DFT results

compound & space group & theory & result \\
\hline
RbCa₂ReN₄ & Pmn2₁ & r2SCAN & mean Rb Bader volume 24.9 Å3; mean Ca Bader volume 14.0 Å3; mean Re Bader volume 13.6 Å3; mean N Bader volume 19.5 Å3 \\
TlVO2F2 & P21/m & r2SCAN & mean Tl Bader volume 27.9 Å3; mean V Bader volume 6.5 Å3; mean O Bader volume 15.2 Å3; mean F Bader volume 14.1 Å3 \\